Zn6S2SeTe3 (P3m1), neutral V(Zn) (site 3 of 6), supercell size: 36 atoms by GGA-PBEsol (remark: doubtful: the moment doesn't fit the electron count, so bands are partly filled on this k-mesh) => calculated width of the largest electronic gap close to EF 0.446 eV, calculated E_LUMO − E_HOMO 0.000 eV